r2SCAN run on Ba2In2O5 (space group Ima2), +2% uniaxial strain along [010], other dimensions held finished: CBM effective mass = 0.27 m0
PBEsol run on Fr₂H₆Ti (space group P3̄m1) (remark: doubtful) finished: CBM effective mass = 1.52 m0
PBEsol+D3 run on Ba2In3GaO8 (space group P3) finished: CBM effective mass = 0.29 m0
r2SCAN run on CdGa₂S₂Se₂ (space group P1) finished: CBM effective mass = 0.20 m0
r2SCAN run on AlAs₂In₂P (space group Pm) finished: CBM effective mass = 0.07 m0
r2SCAN run on Ca5TaSb3O15 (space group P3m1) finished: CBM effective mass = 0.44 m0
WC run on 15R-SZn (space group R3m), +1.5% [11̄00]/[112̄0] shear strain finished: CBM effective mass = 0.17 m0; vs experiment: unstrained SZn (phase not stated): electron mass = 0.28 m_e (300 K)
LDA run on GeSi₅ (space group P3̄m1), +2% uniaxial strain parallel to [0001] (remark: doubtful: the gap is so narrow that the bands may be inverted) finished: CBM effective mass = 0.27 m0
LDA run on Cd₃Se₄Zn (space group P4̄3m) finished: CBM effective mass = 0.04 m0
rVV10 run on C₃₈H₂₂ (space group P2₁/c) finished: CBM effective mass = 3.03 m0
r2SCAN run on AlAs₃In₂ (space group Imm2) finished: CBM effective mass = 0.06 m0
HLE17 run on BrCsF₂ (space group R3̄m), same cell size and shape as CsClF₂ finished: CBM effective mass = 2.19 m0
GFN1-xTB (tight binding) run on S₃Se₅W₄ (space group Pm), +1.6% (001) biaxial strain finished: CBM effective mass = 0.68 m0
BEEF-vdW run on AlNbO₆Pb₂ (space group Fm3̄m) (remark: doubtful) finished: CBM effective mass = 0.69 m0
r2SCAN run on Ge₄PbSi₁₀Sn (space group Amm2), +0.75% (010) biaxial strain (remark: doubtful) finished: CBM effective mass = 0.24 m0
PBEsol run on anti-La2O3-type Mg₃N₂, +3% (112̄0) biaxial strain finished: CBM effective mass = 0.15 m0